DFT results

Formula  Space group  Method  Volume [Å³ per atom]
Li3AsF6  P-1  r²SCAN  11.3
lanthanum manganese boride (LaMn12B6)  C2/m  r²SCAN  11.5
lithium lutetium oxide (LiLuO2)  P3m1  PBE0  12.5
silver technetium fluoride (AgTcF7)  C2/c  r2SCAN+rVV10  15.7